DFT results

Formula  System  Theory  Remark  Result
amorphous multicomponent oxide with In, Ga and Zn cations in a mole ratio of 1:4:1  O atom (bonded to 1 In and 2 Ga; 2.65 Å from the defect) at an O vacancy holding two H (charge +2; as one H on metal and a hydroxyl; the missing O was bonded to 3 Ga; nearest metals Ga at 1.8 Å, Ga at 2.4 Å, Ga at 2.8 Å, Ga at 2.9 Å and Ga at 3.1 Å)  r²SCAN  not checked against measurements; a learned potential made the glass; without the cell's charged background, about 0.2 eV higher per unit of positive charge; with the core hole its sign may differ  initial-state O 1s core-level binding energy shift relative to the O average in the defect-free film -0.46 eV; O 1s binding energy shift in the initial-state approximation, relative to the same atom without the defect 0.33 eV
hydroxylated α-Al₂O₃(0001) surface with 15.3 bridging OH groups per nm²  C atom (bonded to 2 H, O and C; one of 4 alike) of intact adsorbed Hf(OEt)4, at a coverage of 0.73/nm²  PBEsol ΔSCF on r²SCAN+rVV10 geometries  not checked against measurements  core-level C 1s binding-energy shift (relative to C bonded to 2 H, O and C in gaseous Hf(OEt)4) -0.89 eV
Sr-Si co-doped wurtzite GaN with 4.17% Sr and 4.17% Si on the cation sites  fully relaxed, single Ga₄₄Sr₂Si₂N₄₈ SQS, single domain  r²SCAN+rVV10  not checked against measurements  elastic constant C11 336 GPa; elastic constant C12 132 GPa; elastic constant C13 102 GPa; elastic constant C33 372 GPa; elastic constant C44 89 GPa
amorphous HfO₂ surface bearing 6.7 OH groups per nm²  bis(cyclopentadienyl)ruthenium adsorbed, 1.19 nm² of surface per supercell  transition-state theory on ωB97M-V//r²SCAN+rVV10  not checked against measurements; one patch of a glass that a learned potential made  Arrhenius desorption activation energy of the intact molecule at 250 °C 1.04 eV; log10(k_des/s⁻¹) for molecular desorption at 150 °C 3.8; log10(k_des/s⁻¹) for molecular desorption at 250 °C 6.2; log10(k_des/s⁻¹) for molecular desorption at 350 °C 7.8; log10(k_des/s⁻¹) for molecular desorption at 450 °C 9.0